We ran HSE06+BSE on CIN (No. 160) (at 1 GPa) and found that its lowest direct exciton binding energy is 1.642 eV, its E_opt (first bright exciton) is 4.071 eV and its 589 nm refractive index with excitonic contributions included is 2.065.
We ran hybrid DFT (HSE06) on tantalum mononitride (TaN) (No. 189) (+1% uniaxial strain along [1-100]) and found that its calculated Eg is 0.00 eV. In experiments on unstrained TaN (ε, hexagonal, P-62m), the band gap is 0 eV (a metal, no gap).
We ran DFT-PBEsol on Hg₃S₂Se (No. 186) (+3% biaxial strain in the (0001) plane) and found that its strain-induced change in total energy is 13.02 meV per atom and its average in-plane stress (tensile positive) is 2.599 GPa.
When AlRbP (No. 12) is calculated with DFT (r2SCAN), the cell volume per atom is 25.9 Å3/atom.